a regular Si-O bond near the interface of HfO2/SiO2 on a Si0.75Ge0.25(001) layer strained to Si (0.5 Å into the amorphous SiO2 from interface 1, the upper (001) face of Si0.75Ge0.25 against SiO2, total charge 0, reaction: Si-O + HCl → Si-Cl + H-O) was studied in r²SCAN+rVV10 + transition-state theory with a kT/h prefactor (remark: one path at one site in one model; not checked against measurements), where its lg(k_f/s⁻¹), ZPE-corrected, at 125 °C equals 3.3, its lg(k_f/s⁻¹), ZPE-corrected, at 400 °C equals 7.5, its log10 of the backward rate constant in s⁻¹, including ZPE correction, at 125 °C equals 5.1 and its log10 of the backward rate constant in s⁻¹, including ZPE correction, at 400 °C equals 8.5.
a C adatom dangling bond above a second-layer C, backed by three Si, near the SiO2/4H-SiC interface on the polar faces (0.5 Å into the amorphous SiO2 from interface 1, the Si face, (0001), of 4H-SiC against SiO2, total charge +1, reaction: among the atoms of C-H + H in a bond of the channel, a step that breaks C-H, Si-C and Si-H and forms C-Si and C-H) was studied in r²SCAN + transition-state theory with a kT/h prefactor (remark: one path at one site in one model; a more direct path may be much lower; the same calculation in HSE06 missed its lab check), where its lg(k_f/s⁻¹), ZPE-corrected, at 125 °C equals 2.8, its lg(k_f/s⁻¹), ZPE-corrected, at 400 °C equals 7.2, its log10 of the backward rate constant in s⁻¹, including ZPE correction, at 125 °C equals -29.2 and its log10 of the backward rate constant in s⁻¹, including ZPE correction, at 400 °C equals -11.8.
Within r²SCAN + transition-state theory with a kT/h prefactor, an O vacancy near the interface of HfO2 on Si(001) (2.7 Å into the amorphous HfO2 from interface 1, the upper (001) face of Si against HfO2, total charge +2, reaction: H in the O vacancy + H on a nearby anion → the vacancy + H2) (remark: one path at one site in one model; not checked against measurements) is found to have a lg(k_f/s⁻¹), ZPE-corrected, at 125 °C of 2.3, a lg(k_f/s⁻¹), ZPE-corrected, at 400 °C of 6.9, a log10 of the backward rate constant in s⁻¹, including ZPE correction, at 125 °C of -7.7 and a log10 of the backward rate constant in s⁻¹, including ZPE correction, at 400 °C of 1.0.
Within r²SCAN+rVV10 + transition-state theory with a kT/h prefactor, an O vacancy near the interface of SiO2 on relaxed Si0.25Ge0.75(001) (1.4 Å into the amorphous SiO2 from interface 1, total charge 0, reaction: Si-Si + H2 → Si-H + H-Si) (remark: one path at one site in one model; the reactants have a lower arrangement; not checked against measurements) is found to have a lg(k_f/s⁻¹), ZPE-corrected, at 125 °C of -19.5 and a lg(k_f/s⁻¹), ZPE-corrected, at 400 °C of -6.0.
Within HSE06 + transition-state theory with a kT/h prefactor, O-vacancy defect near the interface of an amorphous HfO2 film on amorphous Al2O3 (0.1 Å into the amorphous Al2O3 from interface 1, total charge 0, reaction: the O vacancy + H2 → 2 H on its cations) (remark: one path at one site in one model; the vacancy has moved by the start; more than one step, with one saddle converged; a lower spin state wasn't relaxed; not checked against measurements) is found to have a lg(k_f/s⁻¹), ZPE-corrected, at 125 °C of 0.6 and a lg(k_f/s⁻¹), ZPE-corrected, at 400 °C of 5.8.
Within RPBE + transition-state theory with a kT/h prefactor, a Ge dangling bond back-bonded to three Ge atoms near the GeO2/Ge(001) interface (1.5 Å into the Ge from interface 2, total charge 0, reaction: Ge-H + HF → Ge-F + H2) (remark: one path at one site in one model; the reactants have a lower arrangement; not checked against measurements) is found to have a lg(k_f/s⁻¹), ZPE-corrected, at 125 °C of -4.6 and a lg(k_f/s⁻¹), ZPE-corrected, at 400 °C of 2.8.
Within r²SCAN+rVV10 + transition-state theory with a kT/h prefactor, a regular Si-O bond near the interface of amorphous-SiO2-supported orthorhombic HfO2(100) (0.6 Å into the amorphous SiO2 from interface 1, total charge 0, reaction: among the atoms of Si-O + H2O, a step that breaks Hf-O, Hf-O and O-H and forms Hf-O and O-H) (remark: one path at one site in one model; a more direct path may be much lower; not checked against measurements) is found to have a lg(k_f/s⁻¹), ZPE-corrected, at 125 °C of -9.5, a lg(k_f/s⁻¹), ZPE-corrected, at 400 °C of -0.1, a log10 of the backward rate constant in s⁻¹, including ZPE correction, at 125 °C of 9.3 and a log10 of the backward rate constant in s⁻¹, including ZPE correction, at 400 °C of 11.0.